| crystal | case | theory | remark | result |
|---|---|---|---|---|
| bare Mo(110) surface | reaction Si(OH)(OtBu)3 → Si(OtBu)3* + OH* (Si(OH)(OtBu)3 = tris(tert-butoxy)(hydroxy)silane) at a full inhibitor layer of (dimethylamino)trimethylsilane (bound by SiMe3(NMe2) → SiC5H14N* + ½ H2; 2.0 per nm²), less one molecule per cell,, supercell area 1.54 nm², p_gas = 10 Pa | transition-state theory on r2SCAN+rVV10 | not checked against measurements; from a constrained structure, not a true saddle; with estimated vibrations | Arrhenius E_a of the reaction from the adsorbed state at 250 °C 1.02 eV; log10 of the pre-exponential factor for the reaction from the adsorbed state in s⁻¹ at 250 °C 13.1; log10 of the forward rate constant from the adsorbed state (s⁻¹) at 250 °C 3.2; log10(k_−1/s⁻¹) for the reverse step at 250 °C 2.9; log10 of the forward rate per site in s⁻¹ at 250 °C, ignoring the reverse reaction -0.1 |
| a-Al2O3 with a surface OH coverage of 7.2 per nm² | reaction O-H* + InCp → O-In* + CpH (InCp = (cyclopentadienyl)indium) at a full inhibitor layer of aniline (bound by aniline + OH* → C6H6N* + H2O; 4.5 per nm²), supercell area 1.11 nm², p_gas = 10 Pa | transition-state theory on rev-vdW-DF2//r2SCAN+rVV10 | not checked against measurements; one patch of a glass that a learned potential made; the slab has a lower form; with estimated vibrations | Arrhenius E_a of the reaction from the adsorbed state at 250 °C 2.01 eV; log10 of the forward rate constant from the adsorbed state (s⁻¹) at 250 °C -6.8; log10(k_−1/s⁻¹) for the reverse step at 250 °C -2.3; log10 of the reaction probability per impingement at T = 250 °C -21.2 |
| a-HfO2 with a surface OH coverage of 6.7 per nm² | reaction [C6H6N]* + Hf(OiPr)4 → OiPr* + [C6H6N]Hf(OiPr)3 (Hf(OiPr)4 = tetraisopropoxohafnium) at a full inhibitor layer of aniline (bound by aniline + OH* → C6H6N* + H2O; 4.2 per nm²), less one molecule per cell,, supercell area 1.19 nm², p_gas = 10 Pa | transition-state theory on rev-vdW-DF2//r2SCAN+rVV10 | not checked against measurements; crowded by its periodic images; from a constrained structure, not a true saddle; one patch of a glass that a learned potential made; with estimated vibrations | Arrhenius E_a of the reaction from the adsorbed state at 250 °C 0.72 eV; log10 of the forward rate constant from the adsorbed state (s⁻¹) at 250 °C 2.2 |
| bare TiN(100) | reaction RuCpEt(CO)2 → Ru(C5H5)Et(CO)* + CO* (RuCpEt(CO)2 = dicarbonyl(cyclopentadienyl)(ethyl)ruthenium) at a full inhibitor layer of acetylacetone (enol) (bound by Hacac → C5H7O2* + ½ H2; 3.4 per nm²), 1.78 nm² cell, gas at 10 Pa | transition-state theory on r2SCAN+rVV10 | not checked against measurements; from a constrained structure, not a true saddle; its electronic state is in doubt; with estimated vibrations | Arrhenius E_a of the reaction from the adsorbed state at 250 °C 3.94 eV; log10 of the pre-exponential factor for the reaction from the adsorbed state in s⁻¹ at 250 °C 12.0; log10 of the forward rate constant from the adsorbed state (s⁻¹) at 250 °C -26.0 |
| bare Cu(100) surface | reaction MoCl5 → MoCl4* + Cl*, supercell area 1.01 nm², p_gas = 10 Pa | transition-state theory on rev-vdW-DF2//r2SCAN+rVV10 | this method missed its lab check on sticking probabilities; the saddle may be that of another motion | Arrhenius E_a of the reaction from the adsorbed state at 250 °C 0.22 eV; log10 of the forward rate constant from the adsorbed state (s⁻¹) at 250 °C 10.7; log10(k_−1/s⁻¹) for the reverse step at 250 °C 8.1; log10 of the forward rate per site in s⁻¹ at 250 °C, ignoring the reverse reaction 4.1 |
| β-Si3N4(0001) slab with coverages of 6.0 nm⁻² for Si-H and 6.0 nm⁻² for NH | reaction Ru(tmm)(CO)3 → Ru(tmm)(CO)2* + CO (Ru(tmm)(CO)3 = tricarbonyl(trimethylenemethane)ruthenium), supercell area 1.50 nm², p_gas = 10 Pa | transition-state theory on ωB97M-V//r2SCAN+rVV10 | r2SCAN+rVV10 missed its lab check on sticking probabilities; from a constrained structure, not a true saddle; with estimated vibrations | Arrhenius E_a of the reaction from the adsorbed state at 250 °C 1.34 eV; log10 of the forward rate constant from the adsorbed state (s⁻¹) at 250 °C -1.6; log10 of the reaction probability per impingement at T = 250 °C -13.9 |
| bare Ru(0001) | reaction Hf(MeCp)2Me2 → C14H19Hf* + H* (by C-H scission; Hf(MeCp)2Me2 = dimethylbis(methylcyclopentadienyl)hafnium), 1.57 nm² cell, gas at 10 Pa | transition-state theory on rev-vdW-DF2//r2SCAN+rVV10 | this method missed its lab check on sticking probabilities; a higher saddle may lie on the way; a lower path may exist; the adsorbed molecule has a nearly broken bond; with estimated vibrations | Arrhenius E_a of the reaction from the adsorbed state at 250 °C 0.19 eV; log10 of the forward rate constant from the adsorbed state (s⁻¹) at 250 °C 10.7 |
| bare W(110) surface | reaction [C4H11O3Si]H* + Hf(NMe2)4 → [C4H11O3Si]Hf(NMe2)3* + HNMe2 (Hf(NMe2)4 = tetrakis(dimethylamido)hafnium) at a full inhibitor layer of butyltrihydroxysilane (bound by Si(nBu)(OH)3 → SiC4H11O3* + ½ H2; 5.4 per nm²), supercell area 1.48 nm², p_gas = 10 Pa | transition-state theory on rev-vdW-DF2//r2SCAN+rVV10 | not checked against measurements; from a constrained structure, not a true saddle; with estimated vibrations | Arrhenius E_a of the reaction from the adsorbed state at 250 °C 3.82 eV; log10 of the forward rate constant from the adsorbed state (s⁻¹) at 250 °C -28.3; log10 of the reaction probability per impingement at T = 250 °C -43.8 |
| bare Rh(111) surface | reaction Ru(tmm)(CO)3 → C7H5O3Ru* + H* (by C-H scission; Ru(tmm)(CO)3 = tricarbonyl(trimethylenemethane)ruthenium) at a full inhibitor layer of (dimethylamino)trimethylsilane (bound by SiMe3(NMe2) → SiC5H14N* + ½ H2; 2.0 per nm²), less one molecule per cell,, supercell area 0.99 nm², p_gas = 10 Pa | transition-state theory on rev-vdW-DF2//r2SCAN+rVV10 | not checked against measurements; crowded by its periodic images; its electronic state is in doubt; r2SCAN+rVV10's magnetism here may be an artefact; with estimated vibrations | Arrhenius E_a of the reaction from the adsorbed state at 250 °C 0.45 eV; log10 of the forward rate constant from the adsorbed state (s⁻¹) at 250 °C 8.7 |
| a-SiO2 with a surface OH coverage of 4.1 per nm² | reaction C2H6ClSi* + H2 → C2H7ClSi + H* at a full inhibitor layer of dichlorodimethylsilane (bound by SiMe2Cl2 + H* → SiC2H6Cl* + HCl; 2.8 per nm²), supercell area 1.45 nm², p_gas = 10 Pa | transition-state theory on ωB97M-V//r2SCAN+rVV10 | r2SCAN+rVV10 missed its lab check on layers' densities and losses; one patch of a glass that a learned potential made; the slab has a lower form | Arrhenius E_a of the reaction from the adsorbed state at 250 °C 2.68 eV; log10 of the forward rate constant from the adsorbed state (s⁻¹) at 250 °C -15.9; log10(k_−1/s⁻¹) for the reverse step at 250 °C -3.7; log10 of the desorption rate constant of the gaseous product in s⁻¹ at 250 °C 13.0; log10 of the reaction probability per impingement at T = 250 °C -28.6 |
| bare Co(0001) | reaction C2H3O2* + H2 → AcOH + H* at a full inhibitor layer of acetic acid (bound by AcOH → C2H3O2* + ½ H2; 6.8 per nm²), 1.47 nm² cell, gas at 10 Pa | transition-state theory on r2SCAN+rVV10 | this method missed its lab check on layers' densities and losses; includes a rearrangement of the surface | Arrhenius E_a of the reaction from the adsorbed state at 250 °C 0.16 eV; log10 of the pre-exponential factor for the reaction from the adsorbed state in s⁻¹ at 250 °C 13.1; log10 of the forward rate constant from the adsorbed state (s⁻¹) at 250 °C 11.6 |
| disordered RuO2 layer on Ru(0001), with 3.8 OH per nm² (a model of ruthenium's native oxide) | reaction MoCl5 → MoCl4* + Cl* at a full inhibitor layer of acetylacetone (enol) (bound by Hacac + OH* → C5H7O2* + H2O; 2.5 per nm²), less one molecule per cell,, supercell area 1.57 nm², p_gas = 10 Pa | transition-state theory on rev-vdW-DF2//r2SCAN+rVV10 | not checked against measurements; its electronic state is in doubt; one patch of a glass that a learned potential made; with estimated vibrations | Arrhenius E_a of the reaction from the adsorbed state at 400 °C 0.84 eV; log10 of the forward rate constant from the adsorbed state (s⁻¹) at 400 °C 6.9; log10 of the forward rate per site in s⁻¹ at 400 °C, ignoring the reverse reaction 4.1 |
| amorphous TiO2 with 4.1 OH per nm², carrying the product of O-H* + Ru(cymene)(chd) → O-Ru(cymene)(chd·H)* | reaction Ru(cymene)(chd·H)* + H2 → RuH(cymene)* + chd·H2, 1.46 nm² cell, gas at 10 Pa | transition-state theory on r2SCAN+rVV10 | not checked against measurements; a lower path may exist; an approximate top, which may be no true saddle; one patch of a glass that a learned potential made | Arrhenius E_a of the reaction from the adsorbed state at 250 °C 1.04 eV; log10 of the pre-exponential factor for the reaction from the adsorbed state in s⁻¹ at 250 °C 10.5; log10 of the forward rate constant from the adsorbed state (s⁻¹) at 250 °C 0.5; log10(k_−1/s⁻¹) for the reverse step at 250 °C 6.0; log10 of the reaction probability per impingement at T = 250 °C -12.6 |
| native oxide of Co metal (wurtzite CoO(0001) model, 5.7 bridging OH groups per nm²) | reaction O-H* + MoO2Cl2 → O-MoO2Cl* + HCl at a full inhibitor layer of acetylacetone (enol) (bound by Hacac + OH* → C5H7O2* + H2O; 2.8 per nm²), supercell area 1.40 nm², p_gas = 10 Pa | transition-state theory on optB88-vdW//r2SCAN+rVV10 | not checked against measurements; from a constrained structure, not a true saddle; the top may be a constrained point on the way into the layer; the true top may be higher; this method nearly closes the oxide's gap; with estimated vibrations | Arrhenius E_a of the reaction from the adsorbed state at 400 °C 1.72 eV; log10 of the forward rate constant from the adsorbed state (s⁻¹) at 400 °C -0.5; log10 of the reaction probability per impingement at T = 400 °C -0.2 |
| amorphous WO3 with 4.1 OH per nm² (a model of tungsten's native oxide), carrying the product of O-H* + Ru(acac)2(CO)2 → O-Ru(acac)(CO)2* + Hacac | reaction Ru(acac)(CO)2* + H2 → RuH(CO)2* + Hacac, supercell area 1.46 nm², p_gas = 10 Pa | transition-state theory on r2SCAN+rVV10 | not checked against measurements; a lower path may exist; one patch of a glass that a learned potential made; the precursor's own reaction is doubtful | Arrhenius E_a of the reaction from the adsorbed state at 250 °C 1.45 eV; log10 of the pre-exponential factor for the reaction from the adsorbed state in s⁻¹ at 250 °C 10.7; log10 of the forward rate constant from the adsorbed state (s⁻¹) at 250 °C -3.3; log10(k_−1/s⁻¹) for the reverse step at 250 °C 1.7; log10 of the reaction probability per impingement at T = 250 °C -16.9 |
| Si(100)-(2×1), with one H on each dimer atom, carrying the product of Si-H* + Mo(NMe2)4 → Si-Mo(NMe2)3* + HNMe2 | reaction Mo(NMe2)3* + H2 → MoH(NMe2)2* + HNMe2, supercell area 1.18 nm², p_gas = 10 Pa | transition-state theory on r2SCAN+rVV10 | not checked against measurements; a lower path may exist; the precursor's own reaction is doubtful | Arrhenius E_a of the reaction from the adsorbed state at 250 °C 1.08 eV; log10 of the pre-exponential factor for the reaction from the adsorbed state in s⁻¹ at 250 °C 13.8; log10 of the forward rate constant from the adsorbed state (s⁻¹) at 250 °C 3.3; log10(k_−1/s⁻¹) for the reverse step at 250 °C 8.3; log10 of the reaction probability per impingement at T = 250 °C -10.7 |